Compound	Space group	System	Theory	Volume per atom [Å3/atom]
In7Sn2	P-31m	+0.8% biaxial strain in the (11-20) plane	OFR2	26.0
ordered Ba0.5Sr0.5GaAl	P4mm	-	r2SCAN+SOC	26.4
TaNb3Mo4	Pmmm	-0.8% uniaxial strain along [010]	PBEsol	16.3
HfIr2Ga	I4/mmm	-1.6% biaxial strain in the (001) plane	r2SCAN	15.3